Simulation summary

* α-cristobalite SiO$_2$(101) at a single-silanol coverage of 4.9 groups/nm², etch step (*O)Si(OH)3 + H3PO4(g) → *OH + Si(OH)3(OPO(OH)2)(g) (H3PO4 breaking the last Si-O back bond; once the site has reacted with 2 H2O), 1.63 nm² cell: rev-vdW-DF2//r²SCAN+rVV10 (remark: not checked against measurements) adsorption energy E$_{ads}$ before reaction (negative = exothermic) -1.27 eV, overall reaction energy (isolated reactants to isolated products) 0.51 eV, ΔE on going from isolated reactants to isolated products at the preferred site among those tested 0.34 eV
* Cl-terminated Si(001)-2×1 (except at the reaction site), reaction H2O(g) → OH* + H* (dissociative adsorption) at the two atoms of one dimer (bare Si and bare Si), 2.36 nm² cell: HSE06-D3(BJ)//r²SCAN+rVV10 with a CCSD(T) cluster correction (remark: not checked against measurements) adsorption energy E$_{ads}$ of the reactant (negative = exothermic) -1.11 eV, energy of reaction from isolated reactants to product -2.85 eV